First-principles data

At the ωB97M-V//ωB97X-D3(BJ) level, gaseous Co(acac)(C4H6) (name: (acetylacetonato)(butadiene)cobalt) (remark: spin-contaminated) shows a ground-state spin multiplicity of 3.
At the ωB97M-V//ωB97X-D3(BJ) level, gaseous Ni(CH3)2 (remark: a ground state's spin is unsure) shows a ground-state spin multiplicity of 3.
At the ωB97M-V//ωB97X-D3(BJ) level, gaseous W(N(CH3)2)Br4 shows a ground-state spin multiplicity of 2.